DFT results

r²SCAN+rVV10 predicts that MoO2Cl2 adsorbed on a full inhibitor layer of benzenethiol (bound by PhSH → C6H5* + S* + ½ H2; 2.0 per nm²), less one molecule per cell, on bare Mo(110) (1.54 nm² cell) has a d_min(O_molecule–Mo_surface) of 2.06 Å, a min. d(Mo···Mo) between adsorbate and surface of 2.53 Å, a z-position of the precursor Mo relative to the top heavy atom of the undisturbed layer of -0.5 Å and a net Bader charge of the adsorbed molecule of -2.52 e.